Computed values

According to LDA, TiSnGe2O8 (Immm, orthorhombic) (remark: doubtful: it includes the strain energy of another functional's geometry) has an energy of mixing from SnGeO4 and TiGeO4 in the Cmmm structure of 19.63 meV/atom.